Simulation summary

Within r²SCAN-D4/SMD//B3LYP-D4, the aqueous cleavage of the Si-Si bond of SiH3-SiH3 (a cluster model of silicon) by water (helped by F⁻) (direct reaction in 1 M etchant without forming an adduct, 3 extra explicit solvent waters) (remark: this method missed its lab check; no saddle was found, so a constrained structure stands in for it) is found to have a Gibbs energy of the first transition state relative to the separated reactants (Si-O forms, Si-Si breaks and H transfer, 25 °C) of 109.9 kJ/mol.

Within r²SCAN+rVV10, α-In2Se3-like monolayer Ga2S3 (under +1% biaxial strain, relaxed from a polar initial structure, fourfold-coordinated metal at the bottom and sixfold-coordinated metal on top) (remark: not checked against measurements) is found to have a valence band maximum relative to the vacuum above (at 0.32 of the way from Γ to M) of -7.220 eV and a conduction band minimum relative to the vacuum above (at Γ) of -5.048 eV.